r2SCAN gives GaAg2PdF6 [P-1] a cell length a of 5.148 angstrom, a b lattice parameter of 5.322 angstrom and a length of lattice vector c of 5.483 angstrom.
HSE06 gives a zinc-for-silicon substitution in Ni2MgSi2 [I4/mmm] (substituted fraction x = 1/10) a mean density of states in a window of roughly ±0.4 eV centred on EF of 0.355 states/eV per atom.
r2SCAN+SOC gives a neutral Rh-on-Mg antisite (next to 8 Mg and 2 Rh) in Mg9LaRh3 [P-1] (26-atom cell, from the pure elements) (remark: doubtful: it includes the strain energy of another functional's geometry) a ΔEf of -0.75 eV.
PET-OMat-S (machine-learned potential) predicts that the (11-20) surface of WB2 (tungsten diboride) [R-3m] (d_slab = 11.7 Å) has a surface energy σ of 3.36 J m⁻².